Calculated properties

Crystal & Symmetry & Case & Method & Remark & Result \\
\hline
trirutile Ta2VO6 & - & - & r2SCAN & not the ground state & maximum local spin moment 2.446 μ_B \\
Ba2GdSbO6 & Fm-3m & - & LC-ωPBE & - & maximum local spin moment 6.797 μ_B \\
CsCrP2S7 & C2, no. 5 & - & r2SCAN & - & maximum local spin moment 2.846 μ_B \\
TaTiVWS8 & P2/m & - & HSE06+D3(BJ) & - & maximum local spin moment 1.720 μ_B \\
Sr2UNiO6 & Fm-3m, no. 225 & - & PBEsol0 & - & maximum local spin moment 1.658 μ_B \\
Y2MnZrS6 & R3 & spins up-up-down & LDA+U & - & maximum local spin moment 4.264 μ_B; energy relative to the ferromagnetically initialized state -4.724 meV per Mn atom \\
Co4NiVS8 & R3m, no. 160 & (0001) in-plane biaxial strain of +3% & HSE06 & doubtful & maximum local spin moment 2.480 μ_B \\
ordered MnClBr0.5I0.5 & Cm, no. 8 & magnetic ordering: 120° spiral & optB86b-vdW+U & - & maximum local spin moment 4.614 μ_B; energy relative to the ferromagnetically initialized state -0.296 meV per Mn atom \\
K2H4CoTe2O10 & P-1, no. 2 & - & HSE06 & - & maximum local spin moment 0.873 μ_B; median energy of optical excitations 4.568 eV \\
PuCo2 & Fd-3m, no. 227 & - & r2SCAN & - & maximum local spin moment 4.458 μ_B \\
Ag2MnF6 & C2/m, no. 12 & - & MGGAC & - & maximum local spin moment 2.893 μ_B \\
NbCoSe2 & P-4m2, no. 115 & (001) in-plane biaxial strain of +3.6% & HSEsol & - & maximum local spin moment 1.901 μ_B \\